Simulation summary

DFT (r2SCAN) gives Li5Ni3Cu12 in R3m a volume of 11.5 Å^3/atom.